DFT results

C2 Ga1 Ta3 (P6$_{3}$/mmc, no. 194) was studied in r2SCANh, where its formation energy from the elements equals -0.7 eV atom⁻¹.